compound, space group, case, method, remark, result
(11-20) trigonal Al2NP surface, "P3m1, No. 156", 6.9 Å thick film, PBE, -, ionization energy 5.27 eV
(010) monoclinic ordered Na0.5Li0.5AlO2 surface, "C2/m, No. 12", 7.1 Å thick film, HSE06@PBE, -, ionization energy 6.60 eV
CdHg4Se4Te, Imm2, "(010) surface, 9.0 Å film", r2SCAN, doubtful: it includes the strain energy of another functional's geometry, surface energy 0.19 J/m2
(100) monoclinic Hf4PtCd surface, "C2/m, No. 12", 5.6 Å thick film, r2SCAN, doubtful: it includes the strain energy of another functional's geometry, surface energy 2.81 J/m2
(001) cubic chromium surface, "Im-3m, No. 229", 9.8 Å thick film, PBEsol, doubtful, mean distance to the nearest neighbour 2.402 Å; distance between the film's outermost nuclei 8.325 Å; shortest distance between two atoms 2.380 Å
1T-SnSSe, -, "2D slab, 3-layer", PBE+D3(BJ), -, mean distance to the nearest neighbour 2.639 Å; height between the outermost atoms 14.93 Å; mean spacing of the layers 5.924 Å
(11-20) rhombohedral CoCuSi4 surface, "R-3m, No. 166", 5.8 Å thick film, PBEsol, -, density of states within about 0.2 eV of the Fermi level 0.512 states/eV per atom
tetragonal MgZn2O3, "I-4m2, No. 119", "Y substituting for Mg (Y_Mg), -2.4% (001) epitaxial strain, dopant fraction 1/5", PBEsol, -, substitution energy -0.52 eV
YSc2In2N5, R3m, "neutral Y-on-Sc antisite (site 2 of 2), 30-atom cell, from the pure elements", PBEsol, -, defect formation energy 0.53 eV
(001) orthorhombic titanium dioxide surface, "Pnma, No. 62", 9.0 Å thick film, PBEsol, -, mean distance to the nearest neighbour 1.841 Å; distance between the film's outermost nuclei 7.752 Å; shortest distance between two atoms 1.787 Å
(11-20) trigonal MgZn2S2Se surface, "P3m1, No. 156", 5.9 Å thick film, PBE, -, electron affinity 3.53 eV
monoclinic Bi3AsSe6, "Cm, No. 8", -, PBE+D3(BJ), -, energy of formation -0.31 eV/atom
orthorhombic ordered Al0.875Ga0.125P0.25As0.75, "Imm2, No. 44", -, PBE, -, computed band gap 1.26 eV
CuInSn2P4, I-4, "neutral Sn vacancy (site 1 of 2), 32-atom cell", PW91, doubtful, net spin moment of the cell 0.386 μB; largest spin moment on one atom 0.018 μB
LiCaN, Pnma, "(010) surface, 3.6 Å film", HSE06@PBE, -, computed band gap 1.07 eV
monoclinic ordered Mg0.5Zn0.5SiO3, "C2/c, No. 15", -, MACE-MPA-0 (machine-learned potential), doubtful: the cell and its end members may not have kept one structure, energy of mixing from MgSiO3 and ZnSiO3 in the C2/c structure -7.561 meV/atom